Computed values

Compound; Symmetry; Case; Functional; Remark; Result
Au2 Hf1 N2 Zr5; No. 139; -; HSE06; -; bulk modulus K 175 GPa
Ce1 Co2 P2; No. 139; neutral Co vacancy, 25-atom cell, chemical potentials of the pure elements; PBEsol; -; E_form 1.1 eV
Hg1 Se3 Zn2; No. 9; substitutional Cd on the Hg site, 1 in every 6 substituted; PET-OMat-S (machine-learned potential); -; substitution energy E_sub -0.9 eV
CsYSnCl6; P312; -; PBEsol; doubtful; average electron effective mass 2.18 m_0
LaZn3Al; I4mm; -; r2SCAN; -; formation energy per atom -0.4 eV atom⁻¹
WPt3Cu2; P4/mmm; -; PET-OMAD-S (machine-learned potential); -; atomic volume 14 A^3/atom
Ru5Pt4; I4/mmm; (001) surface, 7.6 Å film; HSE06; doubtful: it includes the strain energy of another functional's geometry; surface energy per unit area 2.9 J m-2
MAX-phase Mo2GaC; -; substitutional Si on the Ga site, 1 in every 8 substituted; HSE06; -; near-Fermi-level density of states (DOS, window half-width ≈ 0.4 eV) 0.427 states/eV per atom
Rb1 Sb1 Te2; No. 166; neutral Te vacancy, cell size N_atoms = 28; HSE06; -; "calculated largest spacing between adjacent energy levels near the Fermi level 0.747 eV; calculated highest occupied to lowest unoccupied eigenvalue gap 0.747 eV"
In2GaBSb4; Pmm2; -; r2SCAN; -; "length of lattice vector a 4.289 angstrom; lattice constant b 8.603 angstrom; c 6.258 angstrom"
Ba1 O3 W1; No. 221; -; LAK; -; near-Fermi-level density of states (DOS, window half-width ≈ 0.4 eV) 0.384 states/eV per atom
C2 Si1 Zr1; No. 156; substitutional In on the Zr site, 1 in every 9 substituted; PBEsol; -; substitution energy E_sub 2.8 eV
Ga1 Na1 Si1; No. 194; (11-20) surface plane, 6.1 Å thin film; r2SCAN; -; E_vac − EF 4.3 eV
Cr1 Fe1 Ta2; No. 225; substitutional Cu on the Fe site, 1 in every 8 substituted; r2SCAN; -; "length of lattice vector a 6.118 angstrom; ⟨d⟩ from the doped site to its 8 NNs 2.660 angstrom; relative change in volume per atom 0.502 %"
Li2MgZrSeS3; Pm; -; PBEsol; -; "directional harmonic mean hole mass ⟨1/mh*⟩⁻¹ 0.676 m_0; G_Hill 34.81 GPa; polycrystalline Young's modulus (Hill) 86.06 GPa; maximum zone-centre vibrational frequency of the computational cell 353.1 1/cm; mixing enthalpy with respect to P2/m Li2MgZrSe4 and P2/m Li2MgZrS4 10.14 meV/atom; polycrystalline Poisson's ratio ν (Hill average) 0.236"
Fe1 Sc5 Zn4; No. 123; (110) surface plane, 6.8 Å thin film; PBEsol; -; net magnetic moment μ 0.0 μ_B/atom